Computed values

[r2SCAN+rVV10] a free-standing (112) film of 7 cation layers cut from tetragonal (P42/nmc) ZrO2, indexed on a 3.6 × 3.6 × 5.2 Å cell, bare (remark: not checked against measurements): surface stress along the cell's 5.08 Å edge (positive if tensile) = -2.51 N/m, surface stress perpendicular to the cell's 5.08 Å edge (positive if tensile) = 6.79 N/m, magnitude of the shear surface stress along the cell's 5.08 Å edge = 0.49 N/m